DFT results

r2SCAN meta-GGA gives YCd<sub>2</sub> in P6/mmm an unscreened intraband plasma energy of 5.13 eV, a lowest principal unscreened plasma frequency of 4.46 eV, a lowest bulk plasmon energy of 7.02 eV, a −ε′/ε″ (633 nm) of 0.58, an α<sub>s</sub> (opaque sample) of 43 % and a visible light transmittance of a 10 nm film of 45 %. r2SCAN meta-GGA predicts that Li<sub>2</sub>Ba<sub>3</sub>PaO<sub>6</sub> in P-3m1 has an unscreened intraband plasma energy of 1.83 eV, a lowest principal unscreened plasma frequency of 0.07 eV, a lowest bulk plasmon energy of 1.22 eV, an onset of interband transitions of 0.79 eV, an optical transparency window width ΔE above the plasmon of 3.48 eV and an α<sub>s</sub> (opaque sample) of 83 %. r2SCAN meta-GGA predicts that Sr2PdAu3 in Pmm2 has an unscreened intraband plasma energy of 4.56 eV, a lowest principal unscreened plasma frequency of 3.71 eV, a lowest bulk plasmon energy of 6.87 eV, an α<sub>s</sub> (opaque sample) of 51 %, a visible light transmittance of a 10 nm film of 43 % and a width of the hyperbolic region of 0.00 eV. r2SCAN meta-GGA gives Ca5Cu2Sn in I4/mcm an unscreened intraband plasma energy of 1.84 eV, a lowest bulk plasmon energy of 10.56 eV, a −ε′/ε″ (633 nm) of 0.40, an α<sub>s</sub> (opaque sample) of 44 %, a visible light transmittance of a 10 nm film of 38 % and a width of the hyperbolic region of 0.00 eV. r2SCAN meta-GGA gives YRh<sub>5</sub>Si<sub>2</sub> in Immm an unscreened intraband plasma energy of 4.28 eV, a lowest principal unscreened plasma frequency of 3.70 eV, a lowest bulk plasmon energy of 18.74 eV, a −ε′/ε″ (633 nm) of 0.24, an α<sub>s</sub> (opaque sample) of 37 % and a visible light transmittance of a 10 nm film of 24 %. r2SCAN meta-GGA gives Mg5In6 in P-1 an unscreened intraband plasma energy of 7.87 eV, a lowest principal unscreened plasma frequency of 7.24 eV, a lowest bulk plasmon energy of 11.38 eV, a −ε′/ε″ (633 nm) of 0.91, an α<sub>s</sub> (opaque sample) of 19 % and a visible light transmittance of a 10 nm film of 17 %. r2SCAN meta-GGA predicts that Sc6CN2S3 in C2/m has an unscreened intraband plasma energy of 4.13 eV, a lowest principal unscreened plasma frequency of 3.38 eV, a lowest bulk plasmon energy of 1.52 eV, an optical transparency window width ΔE above the plasmon of 0.00 eV, an α<sub>s</sub> (opaque sample) of 62 % and a visible light transmittance of a 10 nm film of 65 %. r2SCAN meta-GGA predicts that Rb4NaZn3F12 in Im-3m has an unscreened intraband plasma energy of 1.05 eV, a lowest bulk plasmon energy of 0.83 eV, an optical transparency window width ΔE above the plasmon of 1.87 eV, an α<sub>s</sub> (opaque sample) of 91 %, a visible light transmittance of a 10 nm film of 98 % and an average interband contribution to Im(ε) in the 800–2500 nm range of 0.40. r²SCAN+rVV10 gives LaYAg<sub>2</sub>Bi<sub>4</sub> in P4mm an unscreened intraband plasma energy of 4.43 eV, a lowest principal unscreened plasma frequency of 2.34 eV, a lowest bulk plasmon energy of 12.50 eV, an α<sub>s</sub> (opaque sample) of 44 %, a visible light transmittance of a 10 nm film of 22 % and a width of the hyperbolic region of 0.04 eV. r2SCAN meta-GGA gives Hf<sub>3</sub>TaRh<sub>2</sub> in P4/mmm an unscreened intraband plasma energy of 4.81 eV, a lowest principal unscreened plasma frequency of 2.48 eV, a lowest bulk plasmon energy of 20.13 eV, a −ε′/ε″ (633 nm) of 0.57, an α<sub>s</sub> (opaque sample) of 38 % and a visible light transmittance of a 10 nm film of 32 %. r2SCAN meta-GGA predicts that ZrPt<sub>2</sub>Au in I4/mmm has an unscreened intraband plasma energy of 4.71 eV, a lowest principal unscreened plasma frequency of 4.29 eV, a lowest bulk plasmon energy of 1.05 eV, an onset of interband transitions of 0.93 eV, an optical transparency window width ΔE above the plasmon of 0.00 eV and an α<sub>s</sub> (opaque sample) of 48 %. r2SCAN meta-GGA predicts that Ca<sub>5</sub>Au<sub>4</sub>Zn in P4/mmm has an unscreened intraband plasma energy of 6.26 eV, a lowest principal unscreened plasma frequency of 6.04 eV, a lowest bulk plasmon energy of 10.88 eV, a −ε′/ε″ (633 nm) of 1.6, an α<sub>s</sub> (opaque sample) of 29 % and a visible light transmittance of a 10 nm film of 61 %. r2SCAN meta-GGA predicts that Ca5Pt4Ag in P4/mmm has an unscreened intraband plasma energy of 4.45 eV, a lowest principal unscreened plasma frequency of 3.88 eV, a lowest bulk plasmon energy of 10.40 eV, a −ε′/ε″ (633 nm) of 1.2, an α<sub>s</sub> (opaque sample) of 32 % and a visible light transmittance of a 10 nm film of 35 %. r2SCAN meta-GGA gives Mg<sub>2</sub>Ni<sub>3</sub>In in P6<sub>3</sub>/mmc an unscreened intraband plasma energy of 4.54 eV, a lowest principal unscreened plasma frequency of 3.64 eV, a lowest bulk plasmon energy of 13.38 eV, a −ε′/ε″ (633 nm) of 0.66, an α<sub>s</sub> (opaque sample) of 37 % and a visible light transmittance of a 10 nm film of 34 %. r2SCAN meta-GGA gives Ca<sub>2</sub>RhGa in P2<sub>1</sub>/m an unscreened intraband plasma energy of 3.55 eV, a lowest principal unscreened plasma frequency of 2.04 eV, a lowest bulk plasmon energy of 7.66 eV, a −ε′/ε″ (633 nm) of 0.18, an α<sub>s</sub> (opaque sample) of 43 % and a visible light transmittance of a 10 nm film of 33 %. r2SCAN meta-GGA gives ScCuAuGa in F-43m an unscreened intraband plasma energy of 5.12 eV, a lowest bulk plasmon energy of 13.52 eV, a −ε′/ε″ (633 nm) of 0.56, an α<sub>s</sub> (opaque sample) of 41 %, a visible light transmittance of a 10 nm film of 27 % and an average interband contribution to Im(ε) in the 800–2500 nm range of 23. r2SCAN meta-GGA gives V<sub>6</sub>W<sub>5</sub>Ge in Immm an unscreened intraband plasma energy of 3.83 eV, a lowest principal unscreened plasma frequency of 3.54 eV, a lowest bulk plasmon energy of 23.08 eV, an α<sub>s</sub> (opaque sample) of 38 %, a visible light transmittance of a 10 nm film of 18 % and a width of the hyperbolic region of 0.00 eV. r2SCAN meta-GGA predicts that VFe5 in P4/mmm has an unscreened intraband plasma energy of 4.49 eV, a lowest principal unscreened plasma frequency of 4.41 eV, a lowest bulk plasmon energy of 7.13 eV, a −ε′/ε″ (633 nm) of 0.00, an α<sub>s</sub> (opaque sample) of 40 % and a visible light transmittance of a 10 nm film of 21 %. r2SCAN meta-GGA gives Y3AuZn2 in P4/mmm an unscreened intraband plasma energy of 3.84 eV, a lowest principal unscreened plasma frequency of 3.34 eV, a lowest bulk plasmon energy of 12.43 eV, an α<sub>s</sub> (opaque sample) of 45 %, a visible light transmittance of a 10 nm film of 31 % and a width of the hyperbolic region of 0.00 eV. r2SCAN meta-GGA predicts that antiperovskite La<sub>3</sub>InC has an unscreened intraband plasma energy of 2.10 eV, a lowest bulk plasmon energy of 7.35 eV, a −ε′/ε″ (633 nm) of 0.02, an α<sub>s</sub> (opaque sample) of 50 %, a visible light transmittance of a 10 nm film of 30 % and an average interband contribution to Im(ε) in the 800–2500 nm range of 23. r2SCAN meta-GGA predicts that Sc<sub>3</sub>Ni<sub>4</sub>Sn<sub>4</sub> in Immm has an unscreened intraband plasma energy of 3.28 eV, a lowest principal unscreened plasma frequency of 1.69 eV, a lowest bulk plasmon energy of 15.51 eV, an α<sub>s</sub> (opaque sample) of 46 %, a visible light transmittance of a 10 nm film of 30 % and a width of the hyperbolic region of 0.00 eV. r2SCAN meta-GGA predicts that Ba<sub>3</sub>Rh<sub>3</sub>Sn in Cmcm has an unscreened intraband plasma energy of 2.50 eV, a lowest principal unscreened plasma frequency of 1.00 eV, a lowest bulk plasmon energy of 10.56 eV, an α<sub>s</sub> (opaque sample) of 47 %, a visible light transmittance of a 10 nm film of 28 % and a width of the hyperbolic region of 0.00 eV. r2SCAN meta-GGA gives Y<sub>3</sub>Au<sub>2</sub>Ga<sub>3</sub> in Cmcm an unscreened intraband plasma energy of 3.17 eV, a lowest principal unscreened plasma frequency of 2.29 eV, a lowest bulk plasmon energy of 13.48 eV, a −ε′/ε″ (633 nm) of 0.26, an α<sub>s</sub> (opaque sample) of 45 % and a visible light transmittance of a 10 nm film of 35 %. r2SCAN meta-GGA gives La<sub>2</sub>Ni<sub>3</sub>ZnGa<sub>4</sub> in P-4m2 an unscreened intraband plasma energy of 4.15 eV, a lowest principal unscreened plasma frequency of 3.02 eV, a lowest bulk plasmon energy of 13.34 eV, a −ε′/ε″ (633 nm) of 0.47, an α<sub>s</sub> (opaque sample) of 38 % and a visible light transmittance of a 10 nm film of 34 %.